| compound | case | functional | remark | transition level above valence band of Si0.5Ge0.5 (0/-1) [eV] | transition level above valence band of Si0.5Ge0.5 (-1/-2) [eV] |
|---|---|---|---|---|---|
| germanium vacancy close to the interface between SiO2 and Si0.5Ge0.5(001) strained to the Si lattice constant | 6.4 Å into the Si0.5Ge0.5 from interface 1, at a site bonded to 2 Ge + 2 Si | HISS | one site in one model; a nearby site is lower; a lower state of another sort isn't counted; the same calculation in HSE06 missed its lab check | 0.40 | 0.79 |